Computed values

At the optB88-vdW//rev-vdW-DF2 level, SiH2I adsorbed on Si-terminated CoSi2(111) precovered with 9.0 Cl per nm² (1.12 nm² cell) (remark: the same calculation in rev-vdW-DF2 missed its lab check on clean surfaces; the surface itself rearranges; the layer rearranges into a higher form than its reference, and a lower one may exist; may include a further rebuilding of the surface) shows a formation energy (against SiH4(g), HI(g) and H2(g)) of -0.18 eV and a change in adsorption energy from the clean surface (positive if weaker) of 1.59 eV.
At the optB88-vdW//rev-vdW-DF2 level, cyclo-CH<sub>2</sub>CH<sub>2</sub>CH<sub>2</sub>CHCHCH_ads at the Ir(100) surface (remark: the same calculation in rev-vdW-DF2 missed its lab check) shows a formation energy (against CH4(g) and H2(g)) of 3.54 eV.
According to HISS, interstitial N near the interface of HfO2/SiO2 on Si(001) (model 2) (0.3 Å into the amorphous SiO2 from interface 3, the second interface of SiO2 with HfO2, bonded to 1 Hf + 1 O + 1 Si at charge 0, bonded to 1 O + 2 Si at charge -1, Fermi level at the VBM of Si, against N2 molecules) (remark: one site in one model; not checked against measurements) has a formation energy (charge 0) of 3.39 eV.
At the r²SCAN+rVV10//rev-vdW-DF2 level, Al(CH<sub>3</sub>)I adsorbed on the ZrAl<sub>3</sub>(110) surface, D0₂₃ structure, Al-terminated (remark: the same calculation in rev-vdW-DF2 missed its lab check; some starts fell apart, so it may be short-lived) shows a formation energy (against Al(s), CH4(g), HI(g) and H2(g)) of -1.65 eV.
At the HSE level, oxygen interstitial close to the amorphous SiO<sub>2</sub>/amorphous InGaZnO<sub>4</sub> interface (1.2 Å into the amorphous InGaZnO4 from interface 1, bonded to 1 In + 1 O at charge +2, bonded to 2 Ga + 1 In at charge -2, Fermi level at the VBM of amorphous InGaZnO4, against O2 molecules) (remark: one site in one model; the defect moves or rebonds away from this site; not checked against measurements) shows a formation energy (charge 0) of 1.28 eV.
At the HSE level, Ga vacancy near the pseudomorphic Al<sub>0.25</sub>Ga<sub>0.75</sub>N/GaN(0001) interface (6.1 Å into the Al0.25Ga0.75N from interface 2, the N face, (000-1), of GaN against Al0.25Ga0.75N, at a site bonded to 4 N, Fermi level at the VBM of GaN, against α-Ga) (remark: one site in one model; the defect moves or rebonds away from this site; includes a wider rearrangement of the stack; a hybrid's energy for a metal is a doubtful reference; not checked against measurements) shows a formation energy (charge +2) of 6.69 eV.
At the HISS level, C on Si's site near the interface of SiO2 on Si0.75Ge0.25(001) strained to Si (1.1 Å into the amorphous SiO2 from interface 1, at a site bonded to 4 O, Fermi level at the VBM of Si0.75Ge0.25, against graphite and Si) (remark: one site in one model; not checked against measurements) shows a formation energy (charge 0) of 7.63 eV.
According to HSE, vacant O site near the boundary between non-crystalline La<sub>2</sub>O<sub>3</sub> and non-crystalline SiO<sub>2</sub> (4.1 Å into the amorphous La2O3 from interface 1, at a site bonded to 4 La, Fermi level at the VBM of amorphous La2O3, against O2 molecules) (remark: one site in one model; a nearby site is lower; a lower state of another sort isn't counted; a lower structure may be missing; not checked against measurements) has a formation energy (charge +2) of -1.30 eV.